First-principles data

When Pm3AuO6 (P-1) is calculated with HSE (remark: 4f levels left out), the calculated least direct gap is 3.45 eV, the calculated band gap with spin-orbit coupling is 3.42 eV and the calculated least direct gap with spin-orbit coupling is 3.45 eV.
When CeLaRb2S4 (P2/m, #10) is calculated with HSE, the calculated least direct gap is 3.02 eV.